DFT results

crystal	space group	system	method	γ_surf [J/m²]
ordered Ga0.5Al0.5Sb	P3m1, no. 156	(11-20) surface plane, 11.0 Å thick film	DFT-PBE	0.44